When gallium replacing aluminum paired with yttrium replacing aluminum in alpha-alumina (charge 0, atom: Y with 6 O at 2.07 to 2.28 Å, part of the defect) is calculated with r2SCAN ΔSCF (remark: such values missed their lab check, which had only other elements), the Y 3d core-level binding energy shift relative to substitutional Y on the Al site in charge state 0 is -0.01 eV, the initial-state component of the Y 3d XPS chemical shift, referenced to yttrium substituting for aluminum in the 0 charge state is -0.02 eV and the final-state contribution to the Y 3d core-level shift relative to Y on the Al site in charge state 0 is 0.01 eV.